Calculations on a sheet of HfPt2SSe5 (-1% uniaxial strain along a shortest lattice vector) with GGA-PBE (remark: doubtful) yield a valence band maximum below the vacuum level of 5.43 eV.

With LAK, we obtain for ordered AlAs0.75Sb0.25 [Pmm2] an average volume per atom of 25.2 Å³ per atom.

Calculations on Ba2TiSnO6 [P4/mmm] (-0.75% biaxial strain in the (001) plane) with GGA-PBE yield a strain energy per atom of 1.597 meV/atom and a mean biaxial stress (tension positive) of -2.280 GPa.

With HSE06@PBE, we obtain for Hf2PbBaO6 [P4/mmm] (at 2.5 GPa) a calculated bandgap of 4.90 eV.

With PET-OMAD-S+D3(BJ) (machine-learned potential), we obtain for In4PAs3 [Cmm2] (+2.4% biaxial strain in the (100) plane) (remark: without LO-TO splitting) an ω_max(Γ) of 305 cm⁻¹.

Calculations on HfSiC2 [P3m1] with PET-OMat-S (machine-learned potential) yield a lowest zone-centre optic mode frequency (negative when imaginary) of 38.29 cm⁻¹.

Calculations on Cd3Pd3Sb2 [Pm] ((010)-plane biaxial strain: +2%) with GGA-PBEsol yield a lattice constant a of 5.531 Å, a unit-cell edge length b of 4.356 Å, a lattice constant c of 6.723 Å, a mass density of 9.601 g/cm³, a ⟨dNN⟩ of 2.740 Å and a distance from antimony to the closest atom in its first coordination shell of 2.673 Å.

With SevenNet-0 (machine-learned potential), we obtain for Li5In3O4 [C2/m] a ΔHf of -1.21 eV per atom.

With rev-vdW-DF2, we obtain for B6N5P [Cm] ((001)-plane biaxial strain: +1.6%) an average volume per atom of 10.8 Å³ per atom.

Calculations on MgZnO2 [P-4m2] (+3.6% shear strain between [110] and [001]) with rigid-ion Morse (force field) yield a lowest zone-centre optic mode frequency (negative when imaginary) of 125.7 cm⁻¹.

With HSE03, we obtain for LuInO3 [C2/m] a calculated bandgap of 3.83 eV.

Calculations on ordered AlP0.2As0.8 [R3m] with r2SCAN meta-GGA yield a mass density of 3.456 g/cm³, a ⟨dNN⟩ of 2.429 Å, a lattice constant a of 3.984 Å, a lattice constant c of 48.81 Å and a mean bond length between the Al site and its 4 nearest neighbours of 2.440 Å.